DFT results

The reaction O-H* + Hf(NEtMe)4 → O-Hf(NEtMe)3* + HNEtMe (Hf(NEtMe)4 = tetrakis(ethylmethylamido)hafnium) at a full inhibitor layer of aniline (bound by aniline + OH* → C6H6N* + H2O; 4.2 per nm²), less one molecule per cell, on amorphous HfO2 with 6.7 OH per nm² (1.19 nm² cell) was studied in optB88-vdW//r2SCAN+rVV10 (remark: not checked against measurements; a surface atom is drawn up, over an unknown barrier; an unconfirmed saddle; crowded by its periodic images; one patch of a glass that a learned potential made), where its barrier height measured from the adsorbed state equals 0.96 eV.